Simulation summary

## Al2Hf5N3 in R-3m, (01-12) surface
r²SCAN results
electron work function: 3.52 eV

## Ca$_{2}$La$_{2}$In$_{2}$N in No. 139, (116) facet
r²SCAN results
electron work function: 2.53 eV